trigonal Ni8Sc3Y [P3m1]
functional: DFT-r2SCAN
unscreened free-carrier plasma energy ħω_p: 2.46 eV
smallest principal Drude plasma energy ħω_p: 2.16 eV
lowest bulk plasmon energy: 9.44 eV
localized surface plasmon resonance quality factor −ε1/ε2 at 633 nm: 0.19
absorptance averaged over the solar spectrum in the opaque limit: 36 %
visible transmittance T_vis at a film thickness of 10 nm: 18 %

Ca2Zn3Al4Sn [P-4m2]
functional: DFT-r2SCAN
unscreened free-carrier plasma energy ħω_p: 4.67 eV
smallest principal Drude plasma energy ħω_p: 2.07 eV
lowest bulk plasmon energy: 13.10 eV
absorptance averaged over the solar spectrum in the opaque limit: 39 %
visible transmittance T_vis at a film thickness of 10 nm: 13 %
width of the hyperbolic frequency range: 0.14 eV